Computed values

Q: What does PBEsol give for a (110)-oriented surface of cubic AlNaCs2F6 (thickness t = 9.1 Å)?
A: The electron affinity is 1.76 eV.

Task: estimate the LDA result for a P atom occupying an O lattice site (site 3 of 3) in magnesium selenate (MgSeO4) (Pnma) (1/32 substitution).
Answer: total spin magnetic moment of the cell 1 μB and largest single-site spin moment (m_max) 0.828 μB